Calculated properties

| compound | space group | case | theory | remark | result |
|---|---|---|---|---|---|
| M-phase (P21/c) Hf0.5Zr0.5O2 (-111) film with 6 layers of metal ions and vacuum on both sides | - | Hf and Zr in alternate planes, bare, doped with 1 Sr for Hf and 1 O vacancy per 44 Å² cell, dopants in the middle layers | LDA on r2SCAN+rVV10 geometries | not checked against measurements | solution energy with chemical potentials set by B1 SrO and m-HfO2 1.577 eV per Sr; magnitude of the doping-induced change in the vacuum-level step 0.09 eV |
| gaseous TaO2F⁺ | - | doublet, cation of: fluorodioxotantalum | ωB97X-D3(BJ) | - | highest Hirshfeld spin population among the oxygen atoms 0.84; Hirshfeld spin population on the F atom -0.01 |
| β-Si3N4(0001) with 6.0 NH2 and 6.0 NH per nm² | - | N atom (in Cl2H3HfN2; bonded to 2 H, N and Hf) of the adsorbed product of the step N-HfCl3* + N2H4 → N-HfCl2(NHNH2)* + HCl (earlier: HfCl4 binds at N-H and loses Cl as HCl), coverage 0.67 per nm² | PBEsol ΔSCF on r2SCAN+rVV10 geometries | not checked against measurements; the product may have lower forms | N 1s core-level shift with respect to N bound to 2 H and another N in gaseous N2H4 -1.76 eV |
| Ru in place of one Al atom 4.9 Å below the Al/Sc-terminated Al3Sc(111) surface | - | - | r2SCAN+rVV10 on rescaled rev-vdW-DF2 geometries | the same calculation in rev-vdW-DF2 missed its lab check on pure metals | energy to replace one aluminum atom with ruthenium using the elemental solids as reservoirs -0.14 eV |
| reaction Ta(NH2)3(g) + e⁻ → Ta(NH2)2(g) + NH2⁺(g) + 2e⁻ | - | - | CCSD(T)//ωB97X-D3(BJ) | not checked against measurements | 0 K thermochemical limit for the reaction 15.42 eV |
| ZrO2 | Pca21 | Ti on Zr's site | DD-RSH-CAM | - | r_min(Ti–O), charge state q = -2 2.16 Å; displacement of Ti from the lattice site in charge state -2 0.06 Å |
| gaseous CFBrI⁺ | - | singlet, cation of: bromofluoroiodomethyl radical | ωB97X-D3(BJ) | - | harmonic wave number ν̃ of vibration 1 of 6 in order of increasing energy 171 1/cm; harmonic wave number ν̃ of vibration 2 of 6 in order of increasing energy 335 1/cm; harmonic wave number ν̃ of vibration 3 of 6 in order of increasing energy 455 1/cm; harmonic wave number ν̃ of vibration 4 of 6 in order of increasing energy 493 1/cm; harmonic wave number ν̃ of vibration 5 of 6 in order of increasing energy 981 1/cm; harmonic wave number ν̃ of vibration 6 of 6 in order of increasing energy 1353 1/cm |
| Ti impurity replacing Hf at the 180° DW on (100) in the polar o-phase (Pca2_1) of Hf0.5Zr0.5O2 | - | with the tetragonal pattern reversed and the polar layers in register, cations ordered in planes that alternate along c, charge 0, defect at (0, 0, 0) of the non-polar parent's cell, one defect per 51 Å² of wall | r2SCAN+rVV10 | - | shortest Ti bond length at the most stable site at the domain wall 1.84 Å; Bader charge of Ti at its most stable site at the domain wall 2.34 e; minimum bond length at Ti in the domain where the defect is lowest in energy 1.85 Å; Bader charge on Ti in the energetically favored domain 2.35 e |
| amorphous InGaZnO4 cooled from the melt at 270 K/ps | - | Zn atom (bonded to 4 O; 2.54 Å from the defect) at interstitial H (charge -1; as H on metal; nearest metals Ga at 1.5 Å, Zn at 2.5 Å, In at 2.6 Å, Zn at 2.9 Å and In at 3.3 Å) | LAK on r2SCAN geometries | such values missed their lab check; a learned potential made the glass; usually not the lowest form at this charge | electric quadrupole interaction constant C_Q(⁶⁷Zn) 21.1 MHz |
| dissociation of adsorbed BH2F into adsorbed BH2 and F on Mo(111) | - | - | r2SCAN+rVV10//rev-vdW-DF2 | not checked against measurements | reaction energy with each species adsorbed separately -0.61 eV |
| initially bare MgO(100) surface at HF coverage of 5.7 nm⁻² | - | 1.41 nm² slab cell | r2SCAN+rVV10 | a rebuilt layer, which a real surface needn't reach | q_H from Bader charge analysis, averaged over added H with 1 O in the first coordination shell 0.59 e; mean bonded H-O interatomic distance, added H attached to 1 O 0.958 Å |
| tetragonal rutile SnO2 | - | strontium at the tin position (Sr(Sn)) | r2SCAN with HSE06 band edges + a polaron self-interaction correction | the host's gap may be too narrow; the carriers probably lie mostly on the host's atoms | ε(-1/-2) − Ev 1.54 eV; Ec − ε(-1/-2) 1.31 eV |
| one added water molecule (whole or as two hydroxyls) in amorphous In-Ga-Zn oxide (In:Ga:Zn = 2:3:1) | - | - | DFT-HSE06 | a learned potential made the glass; not checked against measurements, and a related check on crystals missed | standard deviation over sites beside voids of the energy as two hydroxyls less that as the whole molecule 0.34 eV |
| diamond (C) | - | substitutional gadolinium impurity (Gd(C)) | DD-RSH-CAM | not converged with the cell's size; this method missed its lab check on levels | ZPL position for electron capture by a center of charge 0 3.09 eV; lattice relaxation energy for electron capture by the 0 charge state 0.38 eV; average phonon energy ⟨ħω⟩ for electron trapping at a defect of charge 0 69 meV; classical barrier for nonradiative electron capture in the 0 charge state 4.88 eV; peak emission energy Eem for electron capture at charge 0 (if radiative) 2.71 eV; emission bandwidth at room temperature for electron capture by a center of charge 0 0.41 eV |
| clean GaN(11-20) | - | reaction In (adatom) + Ga (top layer) → In (top layer) + Ga (adatom) (an adatom's exchange into the top layer), 1.14 nm² cell | RPBE//r2SCAN+rVV10 | not checked against measurements; its electronic state is in doubt | forward activation energy 2.05 eV; reverse activation energy 0.82 eV |
| N(CH3)2_ads → CH3NCH2_ads + H_ads on aluminum-terminated Al3Ti(110) | - | - | harmonic transition-state theory on RPBE//rev-vdW-DF2 | - | decadic logarithm of the forward rate coefficient in s⁻¹ at 200 °C -1.1; decadic logarithm of the forward rate coefficient in s⁻¹ at 300 °C 1.3; decadic logarithm of the forward rate coefficient in s⁻¹ at 400 °C 3.1; log10 of the reverse rate coefficient in s⁻¹ per surface site at 300 °C, for unit coverages of the reacting species 10.7 |
| AlN | - | nitrogen-hydrogen pair (N(i)–H(i)), charge -1, spin 1/2, about Cs symmetry, nucleus: Al with 5 N at 1.93 to 2.00 Å, 1.93 Å from the atom with the most spin | PBEsol on HSE06 geometries | this charge is never the stable one | ²⁷Al quadrupolar coupling constant -3.94 MHz; Voronoi spin population of the atom 0.016 electrons |
| loss of H⁻ from the loosely bound GaH2(NH3)⁻ complex to give GaH(NH3) in the gas phase | - | - | ωB97M-V//ωB97X-D3(BJ) | not checked against measurements | reaction energy for dissociation at 0 K 1.92 eV |
| Rh | Fm-3m, #225 | ledge along [011] on the (100)-oriented surface, obtained from the unreconstructed stepped (3 -1 1) surface with single-layer steps and 4.0 Å terraces | DFT-PBEsol | - | reduction in step energy per period due to relaxation 42 meV; number of missing neighbors within 3.20 Å per step period, in excess of those of the terraces 1; translational period parallel to the ledge 2.67 Å; height of the surface step 1.89 Å |
| RuO(OH)(ads) on RuAl(100) with Al termination | - | - | rev-vdW-DF2 | this method missed its lab check | E_form (ref. Ru(s), H2O(g), H2(g)) -0.55 eV |
| polar orthorhombic (space group No. 29) ZrO2 co-substituted with Y (6.25% of cation sites) and Si (3.12% of cation sites) plus compensating O-site vacancies (1.56% of O sites) | - | zero pressure, one Zr29Y2SiO63 SQS | DFT-HSE06 | not checked against measurements | calculated Eg (counting any defect levels) 5.29 eV |
| Cl overlayer of adatoms on Al-terminated Al3Ta(110) | - | slab cell with a surface area of 1.4 nm² | r2SCAN+rVV10//rev-vdW-DF2 | not checked against measurements | mean reaction energy per adsorbate for forming the adlayer from Cl2(g), at 0.7 nm⁻² -2.61 eV; mean reaction energy per adsorbate for forming the adlayer from Cl2(g), at 2.9 nm⁻² -2.52 eV; mean reaction energy per adsorbate for forming the adlayer from Cl2(g), at 4.3 nm⁻² -2.48 eV |
| adatom-bearing Co(0001) | - | reaction Co(CO)* + CO(g) → Co(CO)2* at the added Co atom (originally bonded to 3 Co), 1.31 nm² slab cell | rev-vdW-DF2//r2SCAN+rVV10 | not checked against measurements; a state may be metastable | reaction energy ΔE for taking up the ligand -2.38 eV |
| added Cu atom in a-MoN | - | inserted into the largest voids, then relaxed, average over sites | DFT-r2SCAN | not checked against measurements; a learned potential made the glass | formation energy with μ_Cu = E(bulk Cu) 0.94 eV |